## triclinic Ge₄SeS₃ (P-1), point defect Asᵢ, ordered alloy
hybrid DFT (HSE06) results
distance from the As atom to its nearest neighbour, Ge (charge +3): 2.44 Å
distance from the As atom to its nearest neighbour, S (charge +1): 2.16 Å
distance from the As atom to its nearest neighbour, S (charge -1): 2.17 Å